Relaxed structures from a DFT study of an adlayer of Me-amd on Al/Cu-terminated η2-CuAl(001) (axes b < c < a)

They can include metastable forms and reference structures, such as a clean host or a free molecule. Learned potentials proposed many of the starting structures, and made any amorphous part.

A slab (Al60C20Cu55H45N10), relaxed in rev-vdW-DF2 with the first 80 atoms held:
190
Lattice="11.861 0 0 -5.7262 10.3872 0 0 0 30" pbc="T T F"
Al 3.222 1.439 6
Cu 5.719 1.651 6.026
Al -0.295 3.516 6
Cu 2.202 3.728 6.026
Al 8.048 5.594 6
Cu -1.315 5.806 6.026
Al 4.531 7.671 6
Cu 7.028 7.883 6.026
Al 1.013 9.749 6
Cu 3.511 9.961 6.026
Al 8.217 1.863 6.053
Al 4.699 3.94 6.053
Al 1.182 6.018 6.053
Al -2.335 8.095 6.053
Al 6.008 10.173 6.053
Cu 1.074 1.818 7.314
Cu 9.417 3.895 7.314
Cu 5.9 5.973 7.314
Cu 2.382 8.05 7.314
Cu -1.135 10.128 7.314
Cu 10.333 1.429 7.399
Cu 6.815 3.507 7.399
Cu 3.298 5.584 7.399
Cu -0.219 7.662 7.399
Cu -3.737 9.739 7.399
Al 5.745 1.694 8.638
Al 2.228 3.772 8.638
Al -1.29 5.849 8.638
Al 7.054 7.926 8.638
Al 3.536 10.004 8.638
Al 2.954 0.985 8.86
Al -0.563 3.063 8.86
Al 7.78 5.14 8.86
Al 4.263 7.217 8.86
Al 0.745 9.295 8.86
Al 0.163 0.276 9.083
Al 8.507 2.353 9.083
Al 4.989 4.431 9.083
Al 1.472 6.508 9.083
Al -2.046 8.586 9.083
Cu 7.436 0.541 10.321
Cu 3.919 2.618 10.321
Cu 0.401 4.696 10.321
Cu -3.116 6.773 10.321
Cu 5.227 8.851 10.321
Cu 4.834 0.152 10.406
Cu 1.317 2.229 10.406
Cu -2.201 4.307 10.406
Cu 6.143 6.384 10.406
Cu 2.625 8.462 10.406
Al 9.552 0.107 11.668
Cu 0.189 0.319 11.694
Al 2.686 0.531 11.72
Al 6.035 2.185 11.668
Cu 8.532 2.397 11.694
Al -0.832 2.608 11.72
Al 2.517 4.262 11.668
Cu 5.015 4.474 11.694
Al 7.512 4.686 11.72
Al -1 6.34 11.668
Cu 1.497 6.551 11.694
Al 3.995 6.763 11.72
Al -4.518 8.417 11.668
Cu -2.02 8.629 11.694
Al 0.477 8.841 11.72
Cu 7.404 0.486 12.982
Cu 3.886 2.564 12.982
Cu 0.369 4.641 12.982
Cu -3.148 6.718 12.982
Cu 5.195 8.796 12.982
Cu 4.802 0.097 13.067
Cu 1.284 2.175 13.067
Cu -2.233 4.252 13.067
Cu 6.111 6.33 13.067
Cu 2.593 8.407 13.067
Al 0.214 0.362 14.305
Al 8.557 2.44 14.305
Al 5.04 4.517 14.305
Al 1.523 6.595 14.305
Al -1.995 8.672 14.305
Al -1.251 5.904 14.534
Al 7.088 7.963 14.545
Al 5.775 1.736 14.554
Al 2.252 3.794 14.572
Al 3.556 10.002 14.599
Al 2.954 0.998 14.661
Al -0.553 3.087 14.692
Al 7.793 5.133 14.656
Al 4.282 7.227 14.7
Al 0.756 9.316 14.709
Cu 10.251 1.305 16.046
Cu -3.83 9.604 16.037
Cu 7.718 0.916 16.111
Cu 4.186 3.027 16.117
Cu 6.715 3.354 16.062
Cu 0.629 5.064 16.086
Cu 3.152 5.472 16.055
Cu -2.87 7.155 16.09
Cu -0.329 7.538 16.067
Cu 5.486 9.225 16.108
Cu 3.116 1.099 17.098
Cu 7.806 5.274 17.089
Cu -0.448 3.175 17.162
Cu 4.119 7.458 17.164
Cu 1.036 9.323 17.179
Al 0.506 0.88 17.326
Al 5.231 5.096 17.323
Al 5.666 1.288 17.428
Al -1.482 5.453 17.375
Al 6.905 7.633 17.439
Al -1.794 9.1 17.426
Al 8.759 2.855 17.459
Al 2.169 3.537 17.527
Al 1.561 6.894 17.558
Al 3.601 9.882 17.614
N 4.916 4.756 19.237
N 0.298 0.605 19.257
N 6.081 1.653 19.321
N -1.23 5.766 19.29
N 7.3 8.075 19.34
N -2.26 8.671 19.322
H 2.056 1.72 19.393
N 8.341 2.337 19.378
N 2.676 4.063 19.424
H 8.823 4.742 19.448
H 6.789 5.658 19.439
N 0.976 6.542 19.44
H 4.118 0.998 19.493
H 5.309 7.45 19.511
N 4.229 10.232 19.478
H -1.504 2.839 19.646
H -0.305 9.396 19.552
H 2.259 0.031 19.71
H 6.786 3.942 19.666
H 2.876 7.328 19.742
H 0.701 3.479 19.802
H 2.285 9.589 19.839
C 1.581 0.865 19.888
C 6.215 4.841 19.89
H -3.137 6.426 19.853
C 11.123 0.252 20.01
C 7.195 1.983 19.989
C 3.837 4.474 19.969
C -2.501 5.549 19.961
C -0.169 6.123 20.008
C -3.409 8.382 19.967
C 4.851 1.549 20.097
C 6.128 7.785 20.172
C -1.107 8.963 20.174
H 4.418 2.532 20.284
C 9.473 2.605 20.263
C 2.009 7.016 20.345
C 1.596 3.788 20.367
C 3.191 9.838 20.414
H -0.694 8.069 20.639
H 5.763 8.655 20.714
H 9.702 1.753 20.894
H 9.293 3.447 20.941
H 6.313 6.994 20.909
H 1.662 7.883 20.93
H 1.532 1.068 20.963
H 1.34 4.662 20.958
H 6.187 4.984 20.977
H -2.424 5.306 21.027
H 3.485 8.952 21.002
H -1.345 9.668 20.978
H 8.646 0.238 21.13
H 4.972 1.037 21.058
H 1.853 2.99 21.08
H 2.359 6.259 21.056
C 11.294 0.347 21.532
C 7.096 2.022 21.51
C 3.963 4.608 21.489
C -0.285 6.015 21.535
C -3.382 8.423 21.487
H -0.327 1.382 21.821
H 6.353 2.772 21.816
H -0.54 4.982 21.817
H 4.422 5.572 21.75
H -3.22 9.453 21.842
H 6.755 1.055 21.909
H 4.601 3.817 21.911
H -1.082 6.652 21.937
H -2.553 7.824 21.882
H -4.303 8.052 21.941
H -5.466 10.11 21.889
H 8.037 2.275 22.002
H 3.005 4.541 22.008
H 10.4 0.044 22.083
H 0.634 6.292 22.058

A slab (Al60C24Cu55H54N12), relaxed in rev-vdW-DF2 with the first 80 atoms held:
205
Lattice="11.861 0 0 -5.7262 10.3872 0 0 0 30" pbc="T T F"
Al 3.222 1.439 6
Cu 5.719 1.651 6.026
Al -0.295 3.516 6
Cu 2.202 3.728 6.026
Al 8.048 5.594 6
Cu -1.315 5.806 6.026
Al 4.531 7.671 6
Cu 7.028 7.883 6.026
Al 1.013 9.749 6
Cu 3.511 9.961 6.026
Al 8.217 1.863 6.053
Al 4.699 3.94 6.053
Al 1.182 6.018 6.053
Al -2.335 8.095 6.053
Al 6.008 10.173 6.053
Cu 1.074 1.818 7.314
Cu 9.417 3.895 7.314
Cu 5.9 5.973 7.314
Cu 2.382 8.05 7.314
Cu -1.135 10.128 7.314
Cu 10.333 1.429 7.399
Cu 6.815 3.507 7.399
Cu 3.298 5.584 7.399
Cu -0.219 7.662 7.399
Cu -3.737 9.739 7.399
Al 5.745 1.694 8.638
Al 2.228 3.772 8.638
Al -1.29 5.849 8.638
Al 7.054 7.926 8.638
Al 3.536 10.004 8.638
Al 2.954 0.985 8.86
Al -0.563 3.063 8.86
Al 7.78 5.14 8.86
Al 4.263 7.217 8.86
Al 0.745 9.295 8.86
Al 0.163 0.276 9.083
Al 8.507 2.353 9.083
Al 4.989 4.431 9.083
Al 1.472 6.508 9.083
Al -2.046 8.586 9.083
Cu 7.436 0.541 10.321
Cu 3.919 2.618 10.321
Cu 0.401 4.696 10.321
Cu -3.116 6.773 10.321
Cu 5.227 8.851 10.321
Cu 4.834 0.152 10.406
Cu 1.317 2.229 10.406
Cu -2.201 4.307 10.406
Cu 6.143 6.384 10.406
Cu 2.625 8.462 10.406
Al 9.552 0.107 11.668
Cu 0.189 0.319 11.694
Al 2.686 0.531 11.72
Al 6.035 2.185 11.668
Cu 8.532 2.397 11.694
Al -0.832 2.608 11.72
Al 2.517 4.262 11.668
Cu 5.015 4.474 11.694
Al 7.512 4.686 11.72
Al -1 6.34 11.668
Cu 1.497 6.551 11.694
Al 3.995 6.763 11.72
Al -4.518 8.417 11.668
Cu -2.02 8.629 11.694
Al 0.477 8.841 11.72
Cu 7.404 0.486 12.982
Cu 3.886 2.564 12.982
Cu 0.369 4.641 12.982
Cu -3.148 6.718 12.982
Cu 5.195 8.796 12.982
Cu 4.802 0.097 13.067
Cu 1.284 2.175 13.067
Cu -2.233 4.252 13.067
Cu 6.111 6.33 13.067
Cu 2.593 8.407 13.067
Al 0.214 0.362 14.305
Al 8.557 2.44 14.305
Al 5.04 4.517 14.305
Al 1.523 6.595 14.305
Al -1.995 8.672 14.305
Al 2.306 3.825 14.543
Al 7.093 7.975 14.531
Al -1.264 5.907 14.569
Al 3.524 10.057 14.57
Al 2.96 1.001 14.685
Al 5.738 1.661 14.678
Al 7.807 5.18 14.7
Al 4.267 7.228 14.664
Al 0.772 9.318 14.719
Al -0.508 3.108 14.79
Cu 10.256 1.283 16.012
Cu 6.739 3.388 16.018
Cu -3.84 9.59 16.041
Cu 0.66 5.118 16.086
Cu 3.181 5.471 16.067
Cu -2.83 7.2 16.09
Cu -0.302 7.56 16.085
Cu 5.46 9.237 16.051
Cu 4.215 3.042 16.231
Cu 7.656 1.015 16.267
Al 9.031 3.189 16.911
Al 5.497 5.277 16.96
Cu 3.017 1.083 17.142
Cu 4.291 7.416 17.109
Cu 8.011 5.335 17.165
Cu 0.682 9.548 17.196
Cu -0.413 3.192 17.283
Al 0.395 0.751 17.391
Al 2.03 3.376 17.387
Al 6.94 7.66 17.443
Al 1.771 7.17 17.457
Al -1.88 9.067 17.533
Al 3.391 9.729 17.492
Al -1.226 5.729 17.635
Al 5.412 1.421 17.914
H 7.71 2.868 18.983
N 0.02 0.236 19.242
N 1.969 3.768 19.239
H 6.472 4.097 19.219
H 2.116 0.211 19.287
N -0.257 3.232 19.26
H 3.585 5.084 19.3
N 7.302 7.73 19.33
N 3.844 10.189 19.323
H 5.513 6.648 19.445
N 1.543 6.874 19.36
N -2.364 8.584 19.378
H 9.958 1.984 19.48
N -0.694 6.126 19.497
H 3.532 7.516 19.455
C 6.873 3.152 19.644
H 3.993 3.389 19.599
H -0.317 8.953 19.632
H 1.762 10.068 19.581
N 5.865 2.106 19.678
H 9.599 3.671 19.703
C 3.251 4.166 19.809
C 10.761 0.016 19.928
C 1.28 0.48 19.944
C -1.503 2.906 19.912
C 0.848 3.535 19.939
H -2.72 5.7 19.863
C -3.486 8.185 19.996
C 8.371 0.036 20.134
C 0.46 6.526 20.068
C 6.218 7.142 20.128
H 1.427 1.535 20.17
C 2.729 7.239 20.152
C -1.247 9.024 20.22
H 8.222 1.112 20.306
C -1.79 5.865 20.431
H -1.382 10.074 20.516
H 7.281 3.401 20.633
H 5.643 7.892 20.693
H 3.091 6.428 20.797
H 6.566 6.376 20.834
H 2.534 8.103 20.796
C 5.306 1.89 20.935
H 3.246 4.346 20.892
H -4.34 10.302 20.866
N 4.062 1.535 21.042
H -1.429 2.788 21.004
H -1.615 4.985 21.063
H -1.943 6.706 21.102
H -1.118 8.41 21.117
H 2.657 9.925 21.113
C 10.758 0.037 21.447
C 0.849 3.522 21.449
C -3.609 8.242 21.513
C 0.595 6.645 21.572
H 10.082 0.819 21.817
H 0.718 2.492 21.815
H 0.783 7.697 21.841
H -4.606 8.6 21.796
H 4.657 9.468 21.846
H -0.118 0.23 21.877
H 1.777 3.914 21.888
H 0.011 4.1 21.855
H 1.473 6.087 21.939
H 7.238 2.087 21.978
H -3.528 7.249 21.974
H -2.868 8.903 21.971
H -0.279 6.308 22.132
C 6.16 2.075 22.173
H 2.469 1.061 22.314
C 3.529 1.345 22.381
H 7.271 5.174 22.521
H 5.872 3.018 22.671
H 5.959 1.252 22.875
N 5.215 5.245 22.871
H 4.041 0.547 22.959
H 3.581 2.273 22.98
C 6.567 5.44 23.332
N 2.979 5.104 23.4
H 6.803 6.489 23.625
C 4.236 5.366 23.772
H 1.005 4.763 23.985
H 6.851 4.813 24.207
C 1.949 5.139 24.413
H 1.73 6.16 24.798
C 4.56 5.772 25.208
H 5.375 6.508 25.241
H 2.165 4.511 25.301
H 3.696 6.2 25.728
H 4.897 4.899 25.792

A slab (Al60C24Cu55H54N12), relaxed in rev-vdW-DF2 with the first 80 atoms held:
205
Lattice="11.861 0 0 -5.7262 10.3872 0 0 0 30" pbc="T T F"
Al 3.222 1.439 6
Cu 5.719 1.651 6.026
Al -0.295 3.516 6
Cu 2.202 3.728 6.026
Al 8.048 5.594 6
Cu -1.315 5.806 6.026
Al 4.531 7.671 6
Cu 7.028 7.883 6.026
Al 1.013 9.749 6
Cu 3.511 9.961 6.026
Al 8.217 1.863 6.053
Al 4.699 3.94 6.053
Al 1.182 6.018 6.053
Al -2.335 8.095 6.053
Al 6.008 10.173 6.053
Cu 1.074 1.818 7.314
Cu 9.417 3.895 7.314
Cu 5.9 5.973 7.314
Cu 2.382 8.05 7.314
Cu -1.135 10.128 7.314
Cu 10.333 1.429 7.399
Cu 6.815 3.507 7.399
Cu 3.298 5.584 7.399
Cu -0.219 7.662 7.399
Cu -3.737 9.739 7.399
Al 5.745 1.694 8.638
Al 2.228 3.772 8.638
Al -1.29 5.849 8.638
Al 7.054 7.926 8.638
Al 3.536 10.004 8.638
Al 2.954 0.985 8.86
Al -0.563 3.063 8.86
Al 7.78 5.14 8.86
Al 4.263 7.217 8.86
Al 0.745 9.295 8.86
Al 0.163 0.276 9.083
Al 8.507 2.353 9.083
Al 4.989 4.431 9.083
Al 1.472 6.508 9.083
Al -2.046 8.586 9.083
Cu 7.436 0.541 10.321
Cu 3.919 2.618 10.321
Cu 0.401 4.696 10.321
Cu -3.116 6.773 10.321
Cu 5.227 8.851 10.321
Cu 4.834 0.152 10.406
Cu 1.317 2.229 10.406
Cu -2.201 4.307 10.406
Cu 6.143 6.384 10.406
Cu 2.625 8.462 10.406
Al 9.552 0.107 11.668
Cu 0.189 0.319 11.694
Al 2.686 0.531 11.72
Al 6.035 2.185 11.668
Cu 8.532 2.397 11.694
Al -0.832 2.608 11.72
Al 2.517 4.262 11.668
Cu 5.015 4.474 11.694
Al 7.512 4.686 11.72
Al -1 6.34 11.668
Cu 1.497 6.551 11.694
Al 3.995 6.763 11.72
Al -4.518 8.417 11.668
Cu -2.02 8.629 11.694
Al 0.477 8.841 11.72
Cu 7.404 0.486 12.982
Cu 3.886 2.564 12.982
Cu 0.369 4.641 12.982
Cu -3.148 6.718 12.982
Cu 5.195 8.796 12.982
Cu 4.802 0.097 13.067
Cu 1.284 2.175 13.067
Cu -2.233 4.252 13.067
Cu 6.111 6.33 13.067
Cu 2.593 8.407 13.067
Al 0.214 0.362 14.305
Al 8.557 2.44 14.305
Al 5.04 4.517 14.305
Al 1.523 6.595 14.305
Al -1.995 8.672 14.305
Al -1.27 5.91 14.517
Al 3.54 10.054 14.546
Al 2.363 3.784 14.594
Al 7.078 7.946 14.56
Al 2.971 0.998 14.68
Al 5.712 1.751 14.707
Al 7.77 5.164 14.717
Al 4.257 7.221 14.688
Al 0.754 9.339 14.656
Al -0.502 3.07 14.755
Cu 10.221 1.276 16.03
Cu 0.689 5.053 16
Cu -0.315 7.565 15.964
Cu 5.476 9.227 16.047
Cu -3.84 9.602 16.021
Cu 3.303 5.411 16.14
Cu -2.843 7.194 16.081
Cu 7.648 1.023 16.175
Cu 6.626 3.481 16.201
Cu 4.21 3.09 16.454
Al 9.008 3.289 16.797
Cu 2.881 1.145 17.137
Cu 4.521 7.304 17.126
Cu 0.793 9.494 17.093
Cu -0.45 3.193 17.232
Cu 7.915 5.385 17.201
Al 1.812 7.185 17.156
Al 0.36 0.744 17.394
Al -1.264 5.683 17.427
Al -1.777 9.16 17.38
Al 3.416 9.646 17.435
Al 1.976 3.442 17.538
Al 7.048 7.736 17.552
Al 5.274 1.249 17.856
Al 5.525 5.205 18.085
H 7.811 0.965 18.929
H 7.431 2.668 18.85
N 1.556 6.639 18.966
H 3.523 7.362 19.135
N -0.523 3.152 19.219
N -0.677 6.028 19.245
N -1.994 8.658 19.243
H 0.085 8.761 19.229
N 0.002 0.277 19.26
H 2.1 0.428 19.333
H 9.745 1.837 19.311
N 3.908 9.891 19.334
H 9.299 3.532 19.401
N 1.709 3.617 19.448
H 3.342 5.629 19.359
N -4.256 8.103 19.377
C 7.328 1.777 19.489
H 7.646 4.541 19.472
H -2.709 5.875 19.621
C 2.863 6.591 19.569
H 1.969 9.172 19.646
N 5.924 1.508 19.71
C 10.048 2.8 19.734
H 3.784 3.617 19.682
C 0.531 6.3 19.745
H 5.576 7.74 19.766
C 5.04 10.31 19.935
C 1.234 0.519 20.006
C 0.507 3.365 20.008
C -3.081 8.372 19.958
C -0.738 8.826 19.956
N 5.721 5.066 20.111
C -1.767 5.826 20.181
C 2.829 9.5 20.246
C 2.879 3.553 20.301
C 6.518 7.866 20.306
H 1.293 1.516 20.432
H 7.893 1.952 20.404
C 7.081 4.622 20.414
H -0.713 9.794 20.445
H 2.868 6.749 20.638
H -1.726 4.858 20.691
H -0.584 8.062 20.715
H 2.966 2.59 20.82
H 9.987 2.738 20.834
H -4.359 10.201 20.82
H 7.131 3.658 20.936
H 6.682 6.964 20.887
H 3.134 8.669 20.896
H 2.498 10.326 20.879
C 5.475 1.305 20.988
H 2.927 4.375 21.032
H -1.793 6.588 20.956
H 6.404 8.678 21.027
H 7.622 5.353 21.052
N 4.202 1.102 21.217
C 0.76 6.322 21.253
C 5.123 5.312 21.367
C 10.723 0.016 21.453
C 0.354 3.279 21.523
C -3.023 8.327 21.48
H 1.482 5.559 21.56
H 1.183 7.293 21.55
N 4.581 6.443 21.681
H 9.958 0.75 21.753
H -0.025 2.297 21.824
H -0.153 6.162 21.828
H 11.676 0.325 21.887
H -0.363 4.019 21.897
H -3.406 7.369 21.86
H -2.018 8.491 21.87
H -3.66 9.096 21.934
H 4.71 9.445 21.905
H 5.412 3.261 21.957
H 1.305 3.436 22.041
H 7.425 1.623 22.051
C 6.448 1.14 22.157
H 6.619 0.06 22.311
C 5.254 4.23 22.422
H 2.643 0.811 22.566
C 3.741 0.915 22.573
H 4.335 4.175 23.024
C 4.033 6.622 23.012
H 4.147 0.013 23.076
H 6.002 1.521 23.083
H 6.083 4.44 23.121
H 3.595 7.631 23.09
H 3.966 1.773 23.241
H 3.229 5.902 23.267
H 4.8 6.534 23.805

A slab (Al60C24Cu55H54N12), relaxed in rev-vdW-DF2 with the first 80 atoms held:
205
Lattice="11.861 0 0 -5.7262 10.3872 0 0 0 30" pbc="T T F"
Al 3.222 1.439 6
Cu 5.719 1.651 6.026
Al -0.295 3.516 6
Cu 2.202 3.728 6.026
Al 8.048 5.594 6
Cu -1.315 5.806 6.026
Al 4.531 7.671 6
Cu 7.028 7.883 6.026
Al 1.013 9.749 6
Cu 3.511 9.961 6.026
Al 8.217 1.863 6.053
Al 4.699 3.94 6.053
Al 1.182 6.018 6.053
Al -2.335 8.095 6.053
Al 6.008 10.173 6.053
Cu 1.074 1.818 7.314
Cu 9.417 3.895 7.314
Cu 5.9 5.973 7.314
Cu 2.382 8.05 7.314
Cu -1.135 10.128 7.314
Cu 10.333 1.429 7.399
Cu 6.815 3.507 7.399
Cu 3.298 5.584 7.399
Cu -0.219 7.662 7.399
Cu -3.737 9.739 7.399
Al 5.745 1.694 8.638
Al 2.228 3.772 8.638
Al -1.29 5.849 8.638
Al 7.054 7.926 8.638
Al 3.536 10.004 8.638
Al 2.954 0.985 8.86
Al -0.563 3.063 8.86
Al 7.78 5.14 8.86
Al 4.263 7.217 8.86
Al 0.745 9.295 8.86
Al 0.163 0.276 9.083
Al 8.507 2.353 9.083
Al 4.989 4.431 9.083
Al 1.472 6.508 9.083
Al -2.046 8.586 9.083
Cu 7.436 0.541 10.321
Cu 3.919 2.618 10.321
Cu 0.401 4.696 10.321
Cu -3.116 6.773 10.321
Cu 5.227 8.851 10.321
Cu 4.834 0.152 10.406
Cu 1.317 2.229 10.406
Cu -2.201 4.307 10.406
Cu 6.143 6.384 10.406
Cu 2.625 8.462 10.406
Al 9.552 0.107 11.668
Cu 0.189 0.319 11.694
Al 2.686 0.531 11.72
Al 6.035 2.185 11.668
Cu 8.532 2.397 11.694
Al -0.832 2.608 11.72
Al 2.517 4.262 11.668
Cu 5.015 4.474 11.694
Al 7.512 4.686 11.72
Al -1 6.34 11.668
Cu 1.497 6.551 11.694
Al 3.995 6.763 11.72
Al -4.518 8.417 11.668
Cu -2.02 8.629 11.694
Al 0.477 8.841 11.72
Cu 7.404 0.486 12.982
Cu 3.886 2.564 12.982
Cu 0.369 4.641 12.982
Cu -3.148 6.718 12.982
Cu 5.195 8.796 12.982
Cu 4.802 0.097 13.067
Cu 1.284 2.175 13.067
Cu -2.233 4.252 13.067
Cu 6.111 6.33 13.067
Cu 2.593 8.407 13.067
Al 0.214 0.362 14.305
Al 8.557 2.44 14.305
Al 5.04 4.517 14.305
Al 1.523 6.595 14.305
Al -1.995 8.672 14.305
Al 2.305 3.825 14.543
Al 7.094 7.975 14.53
Al -1.263 5.906 14.569
Al 3.525 10.057 14.569
Al 2.96 1 14.685
Al 5.739 1.661 14.677
Al 7.807 5.179 14.7
Al 4.267 7.228 14.663
Al 0.772 9.318 14.719
Al -0.508 3.109 14.792
Cu 10.257 1.283 16.013
Cu 6.739 3.387 16.02
Cu 5.461 9.237 16.05
Cu -3.839 9.589 16.04
Cu 0.659 5.118 16.087
Cu 3.182 5.47 16.065
Cu -2.829 7.198 16.089
Cu -0.301 7.559 16.085
Cu 4.214 3.042 16.227
Cu 7.657 1.014 16.266
Al 9.029 3.183 16.918
Al 5.498 5.276 16.959
Cu 3.02 1.081 17.141
Cu 4.292 7.415 17.108
Cu 8.013 5.333 17.166
Cu 0.682 9.547 17.196
Cu -0.414 3.192 17.288
Al 0.398 0.751 17.39
Al 2.03 3.374 17.385
Al 6.941 7.658 17.441
Al 1.772 7.17 17.456
Al -1.88 9.065 17.533
Al 3.394 9.728 17.489
Al -1.226 5.729 17.637
Al 5.417 1.423 17.908
H 7.719 2.88 19.011
N 0.023 0.235 19.241
N 1.977 3.769 19.236
H 6.463 4.096 19.212
H 2.119 0.213 19.287
N -0.25 3.235 19.265
H 3.591 5.088 19.29
N 7.3 7.728 19.328
N 3.848 10.187 19.319
H 5.511 6.647 19.441
N 1.546 6.875 19.36
N -2.366 8.582 19.379
H 9.968 1.984 19.495
N -0.691 6.128 19.5
H 3.534 7.518 19.451
H 4.003 3.393 19.59
H -0.319 8.957 19.634
H 1.766 10.059 19.576
N 5.863 2.105 19.673
C 6.865 3.159 19.652
H 9.607 3.671 19.713
C 3.26 4.169 19.802
C 10.763 0.015 19.926
C 1.282 0.48 19.944
C -1.493 2.908 19.923
C 0.858 3.538 19.941
H -2.717 5.698 19.87
C -3.488 8.182 19.996
C 8.373 0.035 20.127
C 0.463 6.528 20.068
C 6.213 7.146 20.124
C 2.733 7.24 20.15
H 1.428 1.535 20.172
C -1.25 9.023 20.221
H 8.219 1.112 20.289
C -1.785 5.866 20.436
H -1.389 10.073 20.518
H 7.245 3.42 20.648
H 5.635 7.901 20.679
H 3.096 6.429 20.793
H 6.554 6.384 20.838
H 2.538 8.104 20.795
C 5.308 1.875 20.93
H 3.26 4.351 20.885
H -4.337 10.301 20.866
N 4.059 1.543 21.041
H -1.415 2.793 21.015
H -1.608 4.988 21.068
H -1.94 6.708 21.106
H -1.12 8.409 21.118
H 2.66 9.932 21.11
C 10.759 0.038 21.444
C 0.865 3.526 21.451
C -3.613 8.239 21.512
C 0.6 6.648 21.573
H 10.081 0.82 21.813
H 0.732 2.496 21.818
H 0.784 7.701 21.841
H -4.611 8.597 21.794
H 4.66 9.469 21.845
H -0.118 0.234 21.875
H 1.797 3.914 21.884
H 0.032 4.107 21.861
H 1.482 6.094 21.936
H 7.252 2.052 21.957
H -3.535 7.244 21.971
H -2.872 8.897 21.972
H -0.271 6.308 22.134
C 6.178 2.006 22.164
H 2.473 1.064 22.32
C 3.536 1.336 22.381
H 7.339 5.111 22.44
H 5.881 2.911 22.722
H 6.002 1.138 22.819
N 5.293 5.204 22.836
H 4.046 0.526 22.944
H 3.603 2.256 22.992
C 6.658 5.34 23.282
N 3.057 5.099 23.374
H 6.924 6.363 23.633
C 4.324 5.307 23.748
H 1.077 4.816 23.976
H 6.946 4.651 24.106
C 2.042 5.138 24.401
H 1.871 6.153 24.826
C 4.636 5.629 25.208
H 2.244 4.473 25.266
H 5.629 6.072 25.342
H 3.895 6.323 25.629
H 4.596 4.714 25.824
